Computed values

Crystal, Symmetry, Functional, Volume [Å³/atom]
HgZnSe2, R3m, r²SCAN, 26.0
W3Ir, "Pm-3n, No. 223", PBEsol, 15.3